TiS (P63/mmc), Bi substituting for Ti, 1 in 18 by r2SCAN => lattice constant a 3.316 Å, lattice constant c 6.489 Å, mean distance from the doped site to its 6 nearest neighbours 2.697 Å, change in volume per atom 4.224 %